DFT results

Within LDA, W on the Ti site ($\mathrm{W_{Ti}}$) (site 1 of 4) in Ti$_8$CN$_4$ (P$\bar{4}$m2, No. 115) (1 in 16) is found to have a density of states N(E) averaged over approximately E$_F$ ± 0.4 eV of 0.559 states/eV per atom.

Within r2SCAN+SOC, TiHfSb (P4/nmm, No. 129) is found to have a density of states N(E) averaged over approximately E$_F$ ± 0.4 eV of 0.585 states/eV per atom.

P substituting for C (next to 3 Hf, 2 Nb and 1 Ta) in Hf3Ta2NbC6 (P-1) (1 in 12) was studied in HSE06, where its density of states N(E) averaged over approximately E$_F$ ± 0.4 eV equals 0.247 states/eV per atom.

Within LDA, SnAg$_2$Ba$_5$ (Fmmm, No. 69) is found to have a density of states N(E) averaged over approximately E$_F$ ± 0.4 eV of 0.863 states/eV per atom.

Within PBEsol, Sn on the Ir site ($\mathrm{Sn_{Ir}}$) in Al$_3$Ir (P6$_3$/mmc, No. 194) (5.56% Sn) is found to have a density of states N(E) averaged over approximately E$_F$ ± 0.4 eV of 0.248 states/eV per atom.

Cd on the Ga site ($\mathrm{Cd_{Ga}}$) in SnGaY$_2$Ge (P2$_1$/m, No. 11) (1 in 6) was studied in r2SCAN, where its density of states N(E) averaged over approximately E$_F$ ± 0.4 eV equals 0.511 states/eV per atom.

Within r2SCAN, Mn8CoNi3Al4 (P-43m) is found to have a density of states N(E) averaged over approximately E$_F$ ± 0.4 eV of 0.857 states/eV per atom, a near-E$_F$ spin polarization of -55.46 % and a maximum spin magnetic moment on a single atom of 3.519 Bohr magnetons.

Within optB88-vdW, V$_2$Ta$_2$CN$_3$ (P3m1, No. 156) is found to have a density of states N(E) averaged over approximately E$_F$ ± 0.4 eV of 0.702 states/eV per atom.

A neutral W vacancy ($\mathrm{Vac_{W}}$) (15-fold site) in W$_5$V$_8$ (R$\bar{3}$m, No. 166) (52-atom cell) was studied in optB88-vdW, where its density of states N(E) averaged over approximately E$_F$ ± 0.4 eV equals 1.054 states/eV per atom.

A neutral Cu vacancy (next to 12 Cu) in AgCu3 (P4/mmm) (32-atom cell) was studied in r2SCAN, where its density of states N(E) averaged over approximately E$_F$ ± 0.4 eV equals 0.282 states/eV per atom.

Within PBEsol, CuPtLa$_2$Mg$_4$ (Amm2, No. 38) is found to have a density of states N(E) averaged over approximately E$_F$ ± 0.4 eV of 0.606 states/eV per atom.

Ca$_6$Sc$_2$N$_2$Bi$_3$Sb (C2, No. 5) was studied in optB88-vdW, where its density of states N(E) averaged over approximately E$_F$ ± 0.4 eV equals 0.093 states/eV per atom.

Within r2SCAN+SOC, Ti2W5C3N4 (P3m1) is found to have a density of states N(E) averaged over approximately E$_F$ ± 0.4 eV of 0.361 states/eV per atom.

Within HSE06, a neutral Ag vacancy ($\mathrm{V_{Ag}}$) (12-fold site) in Ag$_{16}$Ca$_6$N (Im$\bar{3}$m, No. 229) (46-atom cell) is found to have a density of states N(E) averaged over approximately E$_F$ ± 0.4 eV of 0.318 states/eV per atom.

Within HSEsol, a neutral Ta-on-Hf antisite defect ($\mathrm{Ta_{Hf}}$) in Nb$_3$TaHf$_2$C$_6$ (P$\bar{3}$m1, No. 164) (36-atom cell) is found to have a density of states N(E) averaged over approximately E$_F$ ± 0.4 eV of 0.264 states/eV per atom.

Al on the Rh site ($\mathrm{Al_{Rh}}$) in Rh$_3$Nb (Pm$\bar{3}$m, No. 221) (16.7% Al) was studied in OFR2, where its density of states N(E) averaged over approximately E$_F$ ± 0.4 eV equals 0.651 states/eV per atom.

Within r2SCAN, Cu3Au-type Pt$_3$Ti is found to have a density of states N(E) averaged over approximately E$_F$ ± 0.4 eV of 0.648 states/eV per atom.

Pd$_3$PtTe$_8$ (P$\bar{3}$m1, No. 164) was studied in PBEsol, where its density of states N(E) averaged over approximately E$_F$ ± 0.4 eV equals 0.466 states/eV per atom.

Within PBEsol, Na on the Ta site ($\mathrm{Na_{Ta}}$) in MAX-phase GaTa$_2$C (1 in 16) is found to have a density of states N(E) averaged over approximately E$_F$ ± 0.4 eV of 0.327 states/eV per atom.

Within r2SCAN+D3(BJ)-ATM, Zn substituting for Al (site 3 of 3) in Y2RhAl8 (P4/mmm) (3.12% Zn) is found to have a density of states N(E) averaged over approximately E$_F$ ± 0.4 eV of 0.273 states/eV per atom.

Si on the C site ($\mathrm{Si_{C}}$) (site 5 of 5) in ordered Ta$_{0.2}$Nb$_{1.8}$C (P3m1, No. 156) (20% Si) was studied in r2SCAN+SOC, where its density of states N(E) averaged over approximately E$_F$ ± 0.4 eV equals 0.473 states/eV per atom.

Within HSE06, ordered Sn$_{0.4}$Ge$_{0.2}$Si$_{0.4}$ (C2/m, No. 12) (remark: doubtful) is found to have a density of states N(E) averaged over approximately E$_F$ ± 0.4 eV of 0.092 states/eV per atom.

A neutral Ti vacancy ($\mathrm{V_{Ti}}$) in Pd$_4$Ti$_3$ (R$\bar{3}$, No. 148) (28-atom cell) was studied in r2SCAN+SOC, where its density of states N(E) averaged over approximately E$_F$ ± 0.4 eV equals 0.966 states/eV per atom.

A neutral Ru-on-Ag antisite in Ru2CoAgAl4 (R-3m) (32-atom cell) was studied in r2SCAN, where its density of states N(E) averaged over approximately E$_F$ ± 0.4 eV equals 0.256 states/eV per atom.